r2SCAN predicts that Cu4In2Sn in Cmcm has a D_calc of 8.42 g/cm^3, an E_compound − E_competing phases of 17 meV per atom, a cohesion energy of 3.39 eV/atom and a N(EF) of 0.27 per eV per atom. r2SCAN gives cubic CoHfTe in F-43m a D_calc of 10.92 g/cm^3, an E_compound − E_competing phases of 345 meV per atom, a cohesion energy of 4.75 eV/atom and a N(EF) of 0.72 per eV per atom. r2SCAN predicts that MgB2O4 in I41/acd has a D_calc of 1.73 g/cm^3, an E_compound − E_competing phases of 150 meV per atom and a cohesion energy of 6.25 eV/atom. r2SCAN predicts that cubic Y3ScO6 in Ia-3 has a D_calc of 4.79 g/cm^3, an E_compound − E_competing phases of 29 meV per atom and a cohesion energy of 7.19 eV/atom. r2SCAN predicts that cubic KNiH3 in Pm-3m has a D_calc of 3.43 g/cm^3, an E_compound − E_competing phases of 160 meV per atom and a cohesion energy of 2.61 eV/atom. r2SCAN gives hexagonal zirconium nitride in P6_3/mmc (spin polarisation off) a D_calc of 7.23 g/cm^3, a cohesion energy of 7.18 eV/atom and a N(EF) of 0.099 per eV per atom. When ZrN (NaCl type, Fm-3m) is measured, the cohesive energy is 7.25 eV per atom. When ZrN (fcc, Fm-3m) is measured, the density is 7.09 g/cm³. r2SCAN predicts that orthorhombic RhGa6 in Ccce has a D_calc of 7.40 g/cm^3, an E_compound − E_competing phases of 42 meV per atom, a cohesion energy of 3.44 eV/atom and a N(EF) of 0.29 per eV per atom. r2SCAN gives rhombohedral Mg13Se7S6 in R-3m a D_calc of 3.54 g/cm^3, an E_compound − E_competing phases of 19 meV per atom and a cohesion energy of 3.77 eV/atom. r2SCAN gives tetragonal Au2InAlTe4 in I-4 a D_calc of 6.86 g/cm^3, an E_compound − E_competing phases of 43 meV per atom and a cohesion energy of 3.06 eV/atom. r2SCAN predicts that tetragonal BaPr2Te2F4 in I4/mmm has a D_calc of 6.33 g/cm^3 and an E_compound − E_competing phases of 111 meV per atom. r2SCAN+rVV10 predicts that trigonal Ag3Sc7O12 in P-31m has a D_calc of 4.76 g/cm^3, an E_compound − E_competing phases of 87 meV per atom and a cohesion energy of 6.40 eV/atom. r2SCAN predicts that cubic LiRh2As in Fm-3m has a D_calc of 9.41 g/cm^3, an E_compound − E_competing phases of -36 meV per atom, a cohesion energy of 4.40 eV/atom and a N(EF) of 0.35 per eV per atom.